Simulation summary

formula, symmetry, system, functional, result
(110) monoclinic Cs₃LuI₆ surface, C2, -, r2SCAN+rVV10, surface energy 0.15 J m-2
rhombohedral Zn₃Al₂Se₆, R3, -, r2SCAN+rVV10, net magnetic moment μ 0.00 μ_B/atom
monoclinic LaCuTeS, P2₁/c, -, "an optimally tuned hybrid (PBE-based, with a spin-orbit correction)", calculated difference between the minimum direct gap and the fundamental gap with the optimally tuned hybrid functional 0.00 eV
tetragonal Os₂AuBe₃, P4/mmm, -, "r2SCAN, from the Fermi surface", mean plasma frequency 6.70 eV
orthorhombic Co₆Ge₂B, Amm2, -, DFT (r2SCAN), theoretical density 8.80 g/cm³; formation energy with respect to competing phases 84 meV per atom; E_coh 4.73 eV atom⁻¹; density of states at the Fermi energy 0.58 per eV per atom
tetragonal MgZrN₂, I4₁/amd, "temperature: 300, mass of: Mg, mass: 91.2", "Boltzmann equation in r2SCAN, with Mg's mass set to 91.2", "κ_l,avg (300 K, BTE, r2SCAN, mass of one element modified) 10.31 W/(m·K); lattice thermal conductivity along the most conductive direction at room temperature (BTE, r2SCAN, atomic mass of one element changed) 11.32 W/(m·K); minimum over directions of the lattice thermal conductivity κ_l at room temperature from r2SCAN Boltzmann transport with mass substitution on one element 8.31 W/(m·K); κ_lat anisotropy ratio (max/min) at room temperature from the r2SCAN phonon BTE with mass substitution on a single element 1.36; isotopically pure average lattice thermal conductivity at room temperature (r2SCAN, BTE, one element's mass changed) 10.79 W/(m·K); average frequency-normalised phonon broadening at room temperature from Boltzmann transport in r2SCAN with a modified mass for one element 1.80 %"
monoclinic La₂O₂(O₂), C2/m, -, hybrid DFT (HSE06), "BTE-calculated a-axis lattice thermal conductivity κ_L at room temperature at the HSE06 level 8.74 W/(m·K); lattice contribution to the thermal conductivity along b at room temperature (Boltzmann transport, HSE06 hybrid functional) 8.56 W/(m·K); κ_L along c at room temperature (HSE06, phonon BTE) 6.12 W/(m·K); HSE06 BTE mean free path Λ_50 at 50% thermal conductivity accumulation at room temperature 28.4 nm; mean phonon thermal conductivity κ_ph at room temperature for isotopically pure material (Boltzmann transport, HSE06) 7.90 W/(m·K); fraction of the scattering of heat-carrying phonons arising from four-phonon (4ph) processes in an HSE06 Boltzmann transport calculation at room temperature 4.9 %"
trigonal Bi₄GeSe₇, P3̄m1, -, r2SCAN+rVV10, mean atomic volume 27.9 A^3/atom
tetragonal ScMg₂Cu, I4/mmm, -, DFT (r2SCAN), theoretical density 3.34 g/cm³; formation energy with respect to competing phases 17 meV per atom; E_coh 2.96 eV atom⁻¹; density of states at the Fermi energy 0.70 per eV per atom
monoclinic Sc₂ZrN₃, C2/m, -, DFT (r2SCAN), bulk modulus K 229 GPa
orthorhombic Mg₂CdZn₂Se₅, Imm2, -, r2SCAN's bands fitted to HSE06's (with spin-orbit coupling), HSE06+SOC band gap of the bands used 2.35 eV
Zr3GeO, Cmcm, -, "r2SCAN, from the optical spectrum", "ω_p,intra 3.01 eV"
(114) orthorhombic TaNb₁₂Al₃ surface, Pmmm, -, DFT (r2SCAN), vacuum work function 3.90 eV
fergusonite lutetium niobate, C2/c, -, DFT (r2SCAN), highest principal lattice thermal conductivity (LTC) at room temperature from an r2SCAN phonon BTE calculation 5.52 W/(m·K); increase in κ_L from natural abundance to isotopically pure at room temperature in r2SCAN 0.04 %
rhombohedral MgNi₄O₈, R3̄m, "temperature: 300, mass of: Mg, mass: 96.0", "Boltzmann equation in r2SCAN+U, with Mg's mass set to 96", "mean relative phonon linewidth at room temperature (BTE, r2SCAN+U, one element's mass changed) 0.75 %; relative coherence contribution to the lattice thermal conductivity at room temperature (BTE, r2SCAN+U, mass of one element modified) 1.84 %; proportion of heat-carrying phonon scattering caused by 4-phonon interactions at room temperature (Peierls-Boltzmann equation, r2SCAN with a Hubbard U correction, one element assigned a different mass) 3.9 %; Λ_50 at room temperature (phonon BTE, r2SCAN+U, mass of one element changed) 43.9 nm"
tetragonal MgCdGe₂P₄, I4̄, -, r2SCAN+rVV10, highest principal lattice thermal conductivity (LTC) at room temperature from an r2SCAN phonon BTE calculation 13.90 W/(m·K)